First-principles data

[r2SCAN meta-GGA] Sc3Rh4Zn(10-11) surface [R-3m, no. 166], terminated by Zn over Rh and, on the other side, terminated by Rh over Sc, Rh, Sc, Rh and Sc: avg. surface energy γ_s = 2.02 J/m², mean surface stress (f_xx + f_yy)/2 (tension positive) = 1.3 N/m